[PBEsol + transition-state theory with r²SCAN vibrations] orthorhombic HfAl in Cmcm, 0.2 at% Al above stoichiometry (remark: the same calculation in r2SCAN missed its lab check on diffusion in compounds; a lower path may exist): diffusion activation energy Q of Hf in the c direction at 300 °C (net atomic transport, not tracer) = 3.91 eV, log10 of the mass-transport (non-tracer) diffusion coefficient of Hf along the c axis in cm²/s at 100 °C = -55.3, log10 of the mass-transport (non-tracer) diffusion coefficient of Hf along the c axis in cm²/s at 300 °C = -37.1, log10 of the mass-transport (non-tracer) diffusion coefficient of Hf along the c axis in cm²/s at 400 °C = -32.0